Ru(0001) surface with a monolayer of hydrogen adsorbed at fcc hollow sites, surface Ru atom (bonded to 3 H and 9 Ru, and to Al of the adsorbate; 0.1 Å above the adsorbate-free surface's top heavy atom; one of 2 alike) beside intact adsorbed AlHMe2, at a coverage of 0.99/nm² by r2SCAN+rVV10 (remark: a bond of the surface opens) -> shortest Ru–H bond 1.69 Å, d_max(Ru–H) 1.82 Å, shortest Ru–Ru bond 2.67 Å, upper end of the Ru–Ru bond-length range 2.74 Å, surface–adsorbate Ru–Al bond length 2.70 Å